- Hf$_5$Ga$_2$N$_3$ (R-3m, No. 166), neutral point defect $\mathrm{Vac_{Hf}}$ (site 1 of 3), 40-atom supercell, referenced to the pure elements: GAM (remark: doubtful: it includes the strain energy of another functional's geometry) energy of formation 2.33 eV
- Zr$_2$PtNi$_3$Si$_4$ (P-4m2, No. 115), neutral point defect $\mathrm{Zr_{Si}}$ (site 2 of 3), 40-atom supercell, referenced to the pure elements: SevenNet-l3i5 (machine-learned potential) energy of formation 1.53 eV
- V$_2$CrGaO$_6$ (R3, No. 146), neutral antisite vanadium on the chromium sublattice, 40-atom supercell, referenced to the pure elements: DFT-PBEsol (remark: doubtful) energy of formation -0.73 eV
- NiAu$_4$Cu$_3$ (Pmmm, No. 47), neutral point defect $\mathrm{Vac_{Cu}}$ (next to 8 Au, 2 Cu and 2 Ni), 32-atom supercell, referenced to the pure elements: hybrid DFT (HSE06) (remark: doubtful: it includes the strain energy of another functional's geometry) energy of formation 0.65 eV
- Hf5IrNi2 (Fmmm), neutral Ni-on-Hf antisite (15-fold site), 32-atom cell, from the pure elements: r2SCAN+rVV10 energy of formation 0.92 eV
- filled skutterudite Co$_4$SnSb$_{12}$, neutral point defect $\mathrm{Vac_{Co}}$, 34-atom supercell, referenced to the pure elements: DFT (LDA) (remark: doubtful) energy of formation 1.44 eV
- Ti$_2$SiMoC$_4$ (P3m1, No. 156), neutral point defect $\mathrm{Ti_{Mo}}$ (site 2 of 2), 48-atom supercell, referenced to the pure elements: r2SCAN+SOC (remark: doubtful: it includes the strain energy of another functional's geometry) energy of formation -1.58 eV
- U$_2$Ir$_2$Sn (P4/mbm, No. 127), neutral point defect $\mathrm{Vac_{U}}$, 30-atom supercell, referenced to the pure elements: MACE-MPA-0 (machine-learned potential) energy of formation 2.39 eV
- Y$_6$RuSb$_2$ (P-62m, No. 189), neutral point defect $\mathrm{Vac_{Y}}$ (12-fold site), 27-atom supercell, referenced to the pure elements: DFT (r2SCAN) energy of formation 2.03 eV
- Sc3ZrO (Pm-3m), neutral Sc interstitial, 35-atom cell, from the pure elements: DFT-PBEsol energy of formation 3.45 eV
- ScGe3 (Cmcm), neutral Ge-on-Sc antisite, 32-atom cell, Ge-rich: DFT (LDA) (remark: doubtful: it includes the strain energy of another functional's geometry) energy of formation 2.01 eV
- Cu$_2$Cr$_3$SbSe$_8$ (R-3m, No. 166), neutral point defect $\mathrm{Vac_{Se}}$ (next to 3 Cr and 1 Cu), 28-atom supercell, referenced to the pure elements: r2SCAN+rVV10 (remark: doubtful: it includes the strain energy of another functional's geometry) energy of formation 2.62 eV
- PbC$_2$N$_2$S$_2$ (C2/c, No. 15), neutral point defect $\mathrm{N_{C}}$, 28-atom supercell, referenced to the pure elements: DFT-PBEsol energy of formation 1.45 eV
- Pb$_6$SSe$_4$Te (P1, No. 1), neutral point defect $\mathrm{S_{Pb}}$ (next to 6 Se), 36-atom supercell, referenced to the pure elements: MACE-MPA-0 (machine-learned potential) energy of formation 2.14 eV
- Ba$_3$TaSn$_2$O$_9$ (P4/mmm, No. 123), neutral point defect $\mathrm{Ba_{i}}$, 30-atom supercell, referenced to the pure elements: SevenNet-l3i5 (machine-learned potential) energy of formation 9.24 eV
- Zr5AgIn3 (P63/mcm), neutral In-on-Ag antisite, 36-atom cell, from the pure elements: hybrid DFT (HSE06) (remark: doubtful: it includes the strain energy of another functional's geometry) energy of formation -0.74 eV
- KPO$_2$H$_2$ (C2/c, No. 15), neutral point defect $\mathrm{Vac_{O}}$, 24-atom supercell, referenced to the pure elements: MACE-MPA-0 (machine-learned potential) (remark: doubtful: it relaxed to a cell whose proportions differ from the given one's by over 8%) energy of formation 4.25 eV
- ordered In$_{0.5}$Al$_{0.5}$P (Pmm2, No. 25), neutral point defect $\mathrm{Vac_{P}}$ (site 5 of 6), 24-atom supercell, referenced to the pure elements: hybrid DFT (HSE06) (remark: doubtful: it includes the strain energy of another functional's geometry) energy of formation 3.58 eV
- Pb$_3$SnS$_4$ (P-1, No. 2), neutral point defect $\mathrm{S_{Sn}}$, 32-atom supercell, referenced to the pure elements: hybrid DFT (HSE06) (remark: doubtful) energy of formation 1.40 eV
- ZrSnS$_2$Se$_2$ (Cm, No. 8), neutral point defect $\mathrm{S_{Sn}}$, 24-atom supercell, referenced to the pure elements: DFT (LDA) energy of formation 1.73 eV
- NiAlSn (F-43m, No. 216), neutral point defect $\mathrm{Vac_{Sn}}$, 24-atom supercell, referenced to the pure elements: PET-OMat-S (machine-learned potential) energy of formation 2.51 eV
- K$_2$Pb$_2$Ge$_2$O$_7$ (P-3, No. 147), neutral point defect $\mathrm{Vac_{O}}$ (4-fold site), 26-atom supercell, referenced to the pure elements: SOGGA energy of formation 3.35 eV
- Si$_{11}$C (Pmm2, No. 25), neutral point defect $\mathrm{Vac_{Si}}$ (site 3 of 7), Si-rich environment, 48 atoms per supercell: DFT-PBEsol energy of formation 2.56 eV
- In$_6$N$_5$As (P31m, No. 157), neutral point defect $\mathrm{As_{In}}$ (site 2 of 3), 36-atom supercell, referenced to the pure elements: r2SCAN+SOC energy of formation 2.34 eV
- La$_5$Si$_2$Sb (Fmmm, No. 69), neutral point defect $\mathrm{Vac_{La}}$ (site 1 of 3), 32-atom supercell, referenced to the pure elements: optB88-vdW (remark: doubtful: it includes the strain energy of another functional's geometry) energy of formation 0.91 eV
- C3N (Cmmm), neutral C-on-N antisite, 32-atom cell, C-rich: r2SCAN+D3(BJ) (remark: doubtful) energy of formation 3.23 eV
- Hf$_6$Ir$_5$Rh (P-1, No. 2), neutral point defect $\mathrm{Vac_{Ir}}$ (next to 8 Hf, 4 Ir and 2 Rh), 24-atom supercell, referenced to the pure elements: OFR2 (remark: doubtful: it includes the strain energy of another functional's geometry) energy of formation 2.50 eV
- Zr$_2$NiSi$_3$ (Fmmm, No. 69), neutral point defect $\mathrm{Vac_{Zr}}$ (next to 2 Ni and 10 Si), 24-atom supercell, referenced to the pure elements: hybrid DFT (HSE06) (remark: doubtful: it includes the strain energy of another functional's geometry) energy of formation 4.22 eV
- Cd8S5SeTe2 (Pmm2), neutral Se-on-Te antisite, 32-atom cell, from the pure elements: hybrid DFT (HSE06) (remark: doubtful: it includes the strain energy of another functional's geometry) energy of formation -0.46 eV
- CaLa$_3$Se$_4$ (Cmmm, No. 65), neutral point defect $\mathrm{Vac_{Se}}$ (next to 1 Ca and 5 La), 32-atom supercell, referenced to the pure elements: DFT-PBEsol energy of formation 4.59 eV
- CsY$_2$F$_7$ (Cmmm, No. 65), neutral point defect $\mathrm{Vac_{F}}$ (site 3 of 3), 40-atom supercell, referenced to the pure elements: hybrid DFT (HSE06) energy of formation 6.64 eV
- Sc$_2$InAl$_2$N$_5$ (Imm2, No. 44), neutral point defect $\mathrm{In_{Al}}$ (site 1 of 2), 50-atom supercell, referenced to the pure elements: DFT (r2SCAN) energy of formation 3.14 eV